DFT results

compound  theory  remark  result
Ba3W2O9 (11-20) [R-3c] deposited on SrS (100) [Fm-3m]  r2SCAN+rVV10  -  work of separation 0.52 J/m²; shortest film–substrate distance 2.55 Å; interface dipole potential -1.10 eV
SrZrO3 (110) [Pm-3m] deposited on Cu2SiS3 (010) [Cc]  r2SCAN+rVV10  -  work of separation 1.56 J/m²; shortest film–substrate distance 1.63 Å; interface dipole potential -1.59 eV
NiS (02-21) [R3m] deposited on SiC2N4 (110) [Pn-3m]  r2SCAN+rVV10  this method failed a lab check: work of separation  work of separation 0.38 J/m²
CdGeAs2 (101) [I-42d] deposited on CdSnP2 (101) [I-42d], coincidence cell 2  r2SCAN+rVV10  -  work of separation 1.55 J/m²; shortest cross-interface distance d_min 2.34 Å; interface dipole energy -0.06 eV
GdVO4 (110) [I4_1/amd] deposited on GaN (10-10) [P6_3mc]  r2SCAN+rVV10  -  work of separation 1.22 J/m²; shortest film–substrate distance 1.89 Å; interface dipole potential -0.43 eV
ScAl3 (110) [Pm-3m] deposited on CdSnP2 (110) [I-42d]  r2SCAN+rVV10  this method failed a lab check: work of separation  work of separation 1.78 J/m²
TiN(001) on TiSi(001) (FeB structure)  r2SCAN+rVV10  -  work of separation 2.13 J/m²; work of adhesion (lesser of the work of separation and twice the metal surface energy) 2.13 J/m²; Young–Dupré contact angle 79 °; interfacial distance 1.90 Å
OsAs2 (010) [Pnnm] deposited on CsCl (110) [Pm-3m]  r2SCAN+rVV10  -  work of separation 0.28 J/m²; shortest film–substrate distance 3.64 Å; interface dipole potential 0.66 eV
WP2 (010) [Cmc2_1] deposited on Nb3Si2 (100) [P4/mbm]  r2SCAN+rVV10  -  work of separation 3.08 J/m²; shortest film–substrate distance 2.26 Å; work function of WP2 minus that of Nb3Si2 1.67 eV
MgGeP2 (110) [I-42d] deposited on AgGaS2 (110) [I-42d]  r2SCAN+rVV10  -  work of separation 1.57 J/m²; shortest cross-interface distance d_min 2.30 Å; interface dipole energy -0.35 eV
GaN (111)B [F-43m] deposited on BP (111)A [F-43m], coincidence cell 4  r2SCAN+rVV10  -  work of separation 4.71 J/m²; shortest cross-interface distance d_min 1.59 Å; interface dipole energy -1.33 eV
YVO4 (110) [I4_1/amd] deposited on GaN (10-10) [P6_3mc]  r2SCAN+rVV10  -  work of separation 1.11 J/m²; shortest film–substrate distance 1.91 Å; interface dipole potential 0.33 eV
NbN (100) [Fm-3m] deposited on Sb2S3 (100) [Pnma]  r2SCAN+rVV10  this method failed a lab check: work of separation  work of separation 1.01 J/m²
ZrW2 (100) [Fd-3m] deposited on CrB4 (101) [Pnnm]  r2SCAN+rVV10  -  work of separation 5.18 J/m²; shortest film–substrate distance 2.24 Å; work function of ZrW2 minus that of CrB4 -1.75 eV
CrN (100) [Fm-3m] deposited on SnF4 (001) [I4/mmm]  r2SCAN+rVV10  -  work of separation 0.98 J/m²; shortest film–substrate distance 2.04 Å; interface dipole potential -3.02 eV
Fm-3m TiN(100) on P63/mmc Co(0001)  r2SCAN+rVV10  -  work of separation 2.43 J/m²; shortest film–substrate distance 2.04 Å; work function of TiN minus that of Co -2.23 eV
NbP (101) [I4_1md] deposited on SrBi2O4 (100) [C2/m]  r2SCAN+rVV10  this method failed a lab check: work of separation  work of separation 1.09 J/m²
NbIr3 (100) [Pm-3m] deposited on AlInAs2 (001) [P-4m2] [zincblende (100)]  r2SCAN+rVV10  this method failed a lab check: work of separation  work of separation 2.52 J/m²
AlNbO4 (110) [C2/m] deposited on LaAlO3 (110) [Pm-3m]  r2SCAN+rVV10  -  work of separation 2.07 J/m²; shortest film–substrate distance 1.86 Å; interface dipole potential 0.62 eV
Cs2TeCl6 (100) [Fm-3m] deposited on MgSiN2 (010) [Pna2_1]  r2SCAN+rVV10  -  work of separation 0.30 J/m²; shortest film–substrate distance 2.50 Å; interface dipole potential -1.20 eV
As (0001) [R-3m] deposited on AgGaS2 (110) [I-42d]  r2SCAN+rVV10  this method failed a lab check: work of separation  work of separation 0.28 J/m²
InTaO4 (010) [P2/c] deposited on AlF3 (01-12) [R-3c]  r2SCAN+rVV10  -  work of separation 0.70 J/m²; shortest film–substrate distance 2.19 Å; interface dipole potential 0.03 eV
Im-3m V(100) on P4/mmm BaNb4O6(001)  r2SCAN+rVV10  -  work of separation 3.84 J/m²; shortest film–substrate distance 1.95 Å; work function of V minus that of BaNb4O6 0.73 eV
Rh (001) bonded to CaWO4 (112)  r2SCAN+rVV10  this method failed a lab check: a work of adhesion's change between two substrates  work of separation 1.01 J/m²; work of adhesion (lesser of the work of separation and twice the metal surface energy) 1.01 J/m²; Young–Dupré contact angle 132 °